BEEF-vdW gives SrPb₄Se₂S₃ in Immm, #71 a volume of 29.2 Å³ per atom.
r²SCAN+SOC predicts that ScPtAgIn(110) in F-43m, #216 (7.0 Å thin film) (remark: doubtful: it includes the strain energy of another functional's geometry) has a surface energy of 1.13 J/m².
DFT (PBEsol) gives Hf₂CrIn(110) in P4/mmm, #123 (6.9 Å thin film) a work function of 4.42 eV.
DFT-LDA predicts that Y₅PtZn₄(110) in P4/mmm, #123 (5.0 Å thin film) has a work function of 2.72 eV.
HSE06 hybrid DFT gives the point defect Cl_Te (site 2 of 7) in W₄STe₇ in Cm, #8 (1 of 14 replaced) (remark: doubtful: it includes the strain energy of another functional's geometry) a substitution energy of 0.66 eV.
r²SCAN+SOC predicts that WP2 in C2/m has a density of states within about 0.4 eV of the Fermi level of 0.299 states/eV per atom.
DFT-LDA predicts that P substituting for Se in a sheet of Mo2S2SeTe (1 in 6) (remark: doubtful) has an electron affinity of 5.00 eV.
r2SCAN meta-GGA predicts that La₂Sc in R32, #155 has a lattice constant a of 6.343 Å, a lattice constant c of 16.97 Å, a density of 5.439 g/cm³, a mean distance to the nearest neighbour of 3.416 Å and a shortest distance between two atoms of 3.299 Å.